First-principles data

## a-SiO2 (4.1 Si-CH3/nm²), P atom (in a molecule with no bond to the surface; bonded to 3 O and C) of intact adsorbed BuPO3H2, coverage 0.69 per nm²
PBEsol ΔSCF on r2SCAN+rVV10 geometries results
remark: not checked against measurements; one small patch, and a learned potential made the glass
core-level P 2p3/2 binding-energy shift (relative to P bonded to 3 O and C in gaseous BuPO3H2): -1.35 eV

## bare Ir(111), P atom (in PH2; bonded to 2 H, and to 2 Ir of the surface) of reacted PH3 (split into PH2 (on Ir) and H (on Ir)), coverage 0.98 per nm²
r2SCAN ΔSCF on r2SCAN+rVV10 geometries results
remark: not checked against measurements; other products may be lower
core-level P 2p3/2 binding-energy shift (relative to P bonded to 3 H in gaseous PH3, after adding the adsorbate-free surface's work function): -1.54 eV
initial-state part of the P 2p3/2 shift (relative to P bonded to 3 H in gaseous PH3, after adding the adsorbate-free surface's work function): 2.30 eV
final-state (screening) part of the P 2p3/2 shift (relative to P bonded to 3 H in gaseous PH3, after adding the adsorbate-free surface's work function): -3.84 eV